Calculated properties

[r2SCAN+rVV10] Si(100)-(2×1) slab fully Cl-capped at the dimers, one Cl per dimer atom, etch step Cl(g) → Cl (on the site's own Si), with the surface's Ge-Si (the named bond) parted (the first reaction of Cl• near the Si-Ge back bond of (*Ge)(*Si)SiCl2; once the site has reacted with 1 Cl2; Ge in place of one of the site's Si neighbours), 1.18 nm² supercell (remark: not checked against measurements; includes the strain of a crowded layer; without the halogen atom's spin-orbit coupling): ΔE_ads before reaction (negative if bound) = -0.44 eV
[RPBE//r2SCAN+rVV10] α-cristobalite SiO2(101) with 4.9 single silanols per nm², etch step (*O)2SnF2 + HF(g) → (*O)SnF3···*OH (HF adding across the Sn-O back bond; once the site has reacted with 1 HF; Sn in place of the reacting Si atom; the site also has a dative bond to *OH), 1.63 nm² cell (remark: not checked against measurements): ΔE_ads prior to reaction (< 0 when bound) = -0.21 eV, energy change on forming the product from the separated reactants = -0.37 eV, reaction energy at the most favourable site found (product relative to separated reactants) = -0.47 eV